Crystal; Case; Theory; Remark; TS bond length of the reacting N–H pair [angstrom]; TS bond length of the reacting O–H pair [angstrom]
amorphous HfO2 with 6.7×10¹⁴ OH/cm²; "reaction Hf(NMe2)4 → HfC8H24N4(H)* (in which the surface's O-H bond parts, with what it took from the surface in brackets; Hf(NMe2)4 = tetrakis(dimethylamido)hafnium) at a full inhibitor layer of phenylphosphonic acid (bound by PhPO3H2 + OH* → PC6H5O3* + H* + H2O; 3.3 per nm²), less one molecule per cell,, lateral cell area: 1.19 nm²"; r²SCAN+rVV10; one patch of a glass that a learned potential made; 1.56; 1.09